Calculated properties

When La2 O1 Sc2 Si2 in No. 139 is calculated with r2SCAN, the plasma energy is 2.13 eV, the Fermi velocity v_F (rms) is 3.00 ×10⁵ m/s, the resistivity–mean free path product (ρλ) is 35.9 ×10⁻¹⁶ Ω m², the lowest free-carrier plasma energy is 1.57 eV, the maximum Drude plasma frequency is 2.36 eV and the ρλ product along the best axis is 30.9 ×10⁻¹⁶ Ω m². When Mg1 Pd3 Ti2 in No. 123 is calculated with r2SCAN, the plasma energy is 3.95 eV, the Fermi velocity v_F (rms) is 3.61 ×10⁵ m/s, the resistivity–mean free path product (ρλ) is 12.4 ×10⁻¹⁶ Ω m², the lowest free-carrier plasma energy is 3.92 eV, the maximum Drude plasma frequency is 4.01 eV and the ρλ product along the best axis is 11.9 ×10⁻¹⁶ Ω m². We ran r2SCAN on Cu3 Ga1 Zn1 in No. 63 and found that its plasma energy is 7.94 eV, its Fermi velocity v_F (rms) is 10.3 ×10⁵ m/s, its resistivity–mean free path product (ρλ) is 8.37 ×10⁻¹⁶ Ω m², its lowest free-carrier plasma energy is 7.24 eV, its maximum Drude plasma frequency is 8.37 eV and its ρλ product along the best axis is 7.68 ×10⁻¹⁶ Ω m². When Y2InBi in Cmcm is calculated with r2SCAN+rVV10, the plasma energy is 2.28 eV, the Fermi velocity v_F (rms) is 3.45 ×10⁵ m/s, the resistivity–mean free path product (ρλ) is 36.8 ×10⁻¹⁶ Ω m², the lowest free-carrier plasma energy is 1.47 eV, the maximum Drude plasma frequency is 2.77 eV and the ρλ product along the best axis is 28.2 ×10⁻¹⁶ Ω m².